According to r2SCAN+D3(BJ), a sheet of WMoSe4 [C2/m] (2 layers) (remark: doubtful) has an electron effective mass m* of 0.53 m₀.
According to LDA, AlSc2N3 (001) [Immm] (slab thickness = 18.5 Å) has a conduction band minimum below the vacuum level of 3.1 eV.